Computed values

[MS2] B1 Pt2 [P63/mmc, no. 194]: net magnetic moment = 0.00 μB per atom